Computed values

OH-terminated α-cristobalite SiO₂(101) bearing 4.9 single Si–OH groups per square nanometer, Cl atom (in Cl3HOV; bonded to V; accepting 2 H bonds from O) of the adsorbed product of the step O-H* + VOCl3 → O-VCl3(OH)*, coverage 0.61 per nm² | r2SCAN+rVV10 (remark: the product may have lower forms) | Cl–V bond length: 2.50 angstrom | d_min(H···A) for H-bonds accepted from O: 2.13 angstrom | vertical position with respect to the top non-H surface atom prior to adsorption: 1.5 angstrom
orthorhombic HfO₂ [Pca2₁, no. 29], Al on the Hf site complexed with H in an interstitial position, charge -1, spin 1/2, about C1 symmetry, nucleus: Hf with 7 O at 2.03 to 2.27 Å, 5.91 Å from the atom with the most spin | PBEsol on HSE06 geometries (remark: hardly checked against measurements for such a metal; this charge is never the stable one; the electron may be partly the host's own; the orbital term is left out, and may be large; the isotropic part lacks core polarization) | A_iso(¹⁷⁷Hf): 13.6 MHz | axial part (A∥ − A_iso)/2 of the ¹⁷⁷Hf hyperfine tensor: 0.41 MHz